Computed values

Task: estimate the PBEsol result for CoFe₇N₂ (No. 139).
Answer: formation energy per atom -0.10 eV atom⁻¹

Task: estimate the AM05 result for Zn₃AuCu₂La₃Mg₃ (No. 44) (remark: doubtful: it includes the strain energy of another functional's geometry).
Answer: formation energy per atom -0.24 eV atom⁻¹